PBEsol ΔSCF on r2SCAN+rVV10 geometries gives a C atom (in a molecule with no bond to the surface; bonded to 2 H, N and C; C-N 1.46 Å, C-C 1.52 Å) of intact adsorbed Ta(NtBu)(NEt2)3 on (0001) face of beta-Si3N4 bearing 6.0 NH2 and 6.0 NH species per square nanometre (0.67 nm⁻² coverage) (remark: its lab check passed, but had no case like this) a core-level C 1s binding energy (from the vacuum level of the adsorbate-free surface, calibrated to one measured line) of 289.40 eV. PBEsol ΔSCF on r2SCAN+rVV10 geometries gives a C atom (in C8H20HfN2; bonded to 2 H, N and C; C-N 1.45 Å, C-C 1.53 Å) of the adsorbed product of the step O-Hf(NEt2)3* + H → O-Hf(NEt2)2* + HNEt2 (earlier: Hf(NEt2)4 binds at O-H and loses NEt2 as HNEt2) on OH-terminated α-cristobalite SiO2(101) bearing 4.9 single Si–OH groups per square nanometer (0.61 nm⁻² coverage) (remark: its lab check passed, but had no case like this; the product may have lower forms) a core-level C 1s binding energy (from the vacuum level of the adsorbate-free surface, calibrated to one measured line) of 291.03 eV. r2SCAN ΔSCF on r2SCAN+rVV10 geometries gives a C atom (bonded to H, 2 C and Mg; one of 3 alike) of intact adsorbed MgCp2 on clean Co(0001) (1.19 nm⁻² coverage) (remark: its lab check passed, but had no case like this; partly dissociated, with a bond stretched by over 18%; at best metastable, as a reacted form is lower) a core-level C 1s binding energy (from the Fermi level, calibrated to one measured line) of 284.40 eV. HSE06 ΔSCF on r2SCAN+rVV10 geometries predicts that a C atom (in C2H6N; bonded to 3 H and N; C-N 1.40 Å) of reacted SiH(NMe2)3 (split into C4H12N2Si (on Ga and O), H (on Ga) and C2H6N (on Ga)) on bare β-Ga2O3(010) (coverage 0.73 per nm²) (remark: its lab check passed, but had no case like this; the surface is metastable, as it has a lower form; other products may be lower) has a core-level C 1s binding energy (from the vacuum level of the adsorbate-free surface, calibrated to one measured line) of 291.39 eV. PBEsol ΔSCF on r2SCAN+rVV10 geometries gives a C atom (bonded to H, 2 C and Mo, and to W of the surface; C-C 1.43 Å, C-Mo 2.26 Å, C-surface W 2.45 Å) of intact adsorbed Mo(C6H6)2 on clean W(110) (0.88 nm⁻² coverage) (remark: its lab check passed, but had no case like this; partly dissociated, with a bond stretched by over 18%) a core-level C 1s binding energy (from the Fermi level, calibrated to one measured line) of 284.97 eV. r2SCAN ΔSCF on r2SCAN+rVV10 geometries predicts that a C atom (in C6H16HfN2; bonded to 2 H, N and C; one of 2 alike) of the adsorbed product of the step O-H* + O-Hf(NEtMe)3* → (O)2Hf(NEtMe)2* + HNEtMe (earlier: Hf(NEtMe)4 binds at O-H and loses NEtMe as HNEtMe) on amorphous HfO2 with 6.7 OH per nm² (coverage 0.84 per nm²) (remark: its lab check passed, but had no case like this; one small patch, and a learned potential made the glass; the product may have lower forms) has a core-level C 1s binding energy (from the vacuum level of the adsorbate-free surface, calibrated to one measured line) of 290.11 eV. PBEsol ΔSCF on r2SCAN+rVV10 geometries gives a C atom (bonded to 3 H and N; one of 8 alike) of intact adsorbed Hf(NMe2)4 on clean h-La2O3(0001) surface (0.83 nm⁻² coverage) (remark: its lab check passed, but had no case like this; a little less sure, as it converged slowly) a core-level C 1s binding energy (from the vacuum level of the adsorbate-free surface, calibrated to one measured line) of 290.01 eV. HSE06 ΔSCF on r2SCAN+rVV10 geometries predicts that a C atom (in CH3; bonded to 3 H, and to Ge of the surface) of the adsorbed product of the step Ge-H* + AlMe2(OiPr) → Ge-Me* + AlHMe(OiPr) on hydrogen-passivated Ge(100)-2×1 surface with a single H on every dimer atom (0.78 nm⁻² coverage) (remark: the product may have lower forms) has a core-level C 1s binding energy (from the vacuum level of the adsorbate-free surface, calibrated to one measured line) of 288.66 eV.